According to TPSS, hexagonal intermetallic Be₂Mn (#194) ((0001) in-plane biaxial strain of +1.6%) has a density of states within about 0.4 eV of the Fermi level of 0.674 states/eV per atom.
According to r²SCAN, orthorhombic niobium titanium oxide (NbTi₃O₈) (#25) ((010) in-plane biaxial strain of +1.2%) (remark: doubtful) has a density of states within about 0.4 eV of the Fermi level of 0.318 states/eV per atom.
According to LDA, hexagonal titanium cobalt germanide (TiCo₆Ge₆) (#191) ((0001) in-plane biaxial strain of -3%) has a density of states within about 0.4 eV of the Fermi level of 0.791 states/eV per atom.
According to PBEsol, monoclinic intermetallic CoPtAl₂ (#10) (+0.75% shear, axes [100] and [010]) has a density of states within about 0.4 eV of the Fermi level of 0.429 states/eV per atom, an energy relative to the unstrained cell of 0.263 meV/atom and a shear stress of 0.871 GPa.
At the PBEsol level, trigonal intermetallic Hf₃NbFe₈ (#156) shows a density of states within about 0.4 eV of the Fermi level of 0.918 states/eV per atom, a spin polarisation near the Fermi level of -4.02 % and a largest spin moment on one atom of 2.033 μB.
According to optB88-vdW, orthorhombic indium silver oxide (InAgO) (#28) (uniaxial strain ∥ [010]: +0.8%) has a density of states within about 0.4 eV of the Fermi level of 0.150 states/eV per atom.
At the r²SCAN level, orthorhombic indium silver oxide (InAg₃O₂) (#51) shows a density of states within about 0.4 eV of the Fermi level of 0.153 states/eV per atom.
According to LAK, ZrNbTi2O8 (C222) (remark: doubtful) has a density of states within about 0.4 eV of the Fermi level of 0.275 states/eV per atom and a spin polarisation near the Fermi level of 78.29 %.
At the r2SCAN+rVV10 level, trigonal hafnium tungsten molybdenum nitride (Hf₂WMo₃N₆) (#156) shows a density of states within about 0.4 eV of the Fermi level of 0.387 states/eV per atom.
According to PBEsol, VB2 (P63/mmc) (at 8 GPa) has a density of states within about 0.4 eV of the Fermi level of 0.218 states/eV per atom.
According to PBE, Pb4Mn4PAs3 (Pmm2) has a density of states within about 0.4 eV of the Fermi level of 0.671 states/eV per atom and a largest spin moment on one atom of 2.589 μB.
At the LDA level, orthorhombic Ta₁₀Ge₃Si₃ (#42) (uniaxial strain ∥ [100]: +1.6%) shows a density of states within about 0.4 eV of the Fermi level of 0.381 states/eV per atom.
At the rSCAN level, orthorhombic zirconium hafnium silicide (ZrHf₃Si₈) (#21) shows a density of states within about 0.4 eV of the Fermi level of 0.293 states/eV per atom.
According to PBEsol, NbMo3 (C2/m) (R-3m order) has a density of states within about 0.4 eV of the Fermi level of 0.528 states/eV per atom and an energy relative to the P2/m order of -0.827 meV/atom.
At the PBEsol level, tetragonal nickel gallium carbide (Ni₉Ga₃C) (#123) (remark: doubtful: the average over energy may be far from the value at the Fermi level itself, and can even change the other way) shows a density of states within about 0.4 eV of the Fermi level of 0.703 states/eV per atom.
At the LDA level, monoclinic Ge₂Si₅C₅ (#8) (under 16 GPa) shows a density of states within about 0.4 eV of the Fermi level of 0.250 states/eV per atom.